Simulation summary

| Compound | Method | Theoretical density [g/cm³] | Signed distance to the hull of all other phases (positive above) [meV atom⁻¹] | Energy of cohesion [eV per atom] |
|---|---|---|---|---|
| matlockite-type BrFPb | r2SCAN | 7.52 | -34 | 3.54 |